Computed values

[HSE06] 4H-SiC (#186), substitutional Tc impurity at the Si site (Tc_Si), 4H polytype, charge 0, spin 1/2, on the quasi-cubic site of Si, about C1 symmetry, nucleus: Si with 4 C at 1.88 to 1.89 Å, 3.09 Å from the atom with the most spin, mean of 2 alike (remark: the isotropic part lacks core polarization): ²⁹Si isotropic hf coupling (A_xx + A_yy + A_zz)/3 = -41.0 MHz, ²⁹Si dipolar hyperfine coupling T (A∥ = a_iso + 2T) = -3.17 MHz
[r²SCAN on HSE06 geometries] diamond cubic Si, Ga–Mn complex (Ga_Si–Mn_i), charge 0, spin 2, about Cs symmetry, nucleus: Si with 4 Si at 2.33 to 2.42 Å and 1 Mn at 2.49 Å, 2.49 Å from the atom with the most spin, mean of 2 alike (remark: the isotropic part lacks core polarization): ²⁹Si isotropic hf coupling (A_xx + A_yy + A_zz)/3 = 4.60 MHz, ²⁹Si dipolar hyperfine coupling T (A∥ = a_iso + 2T) = 1.25 MHz